According to GGA-PBEsol, Cu4NH (P-43m) has a volume of 10.6 Å³ per atom.

At the GGA-PBEsol level, HfO4Zr (#14) shows an energy relative to the P21 structure of 69.17 meV/atom.

According to LDA, TiMoCN (R3m) has a volume of 9.7 Å³ per atom.

According to GGA-PBE, NbO4V (#10) (remark: not the ground state) has a calculated band gap of 0.00 eV.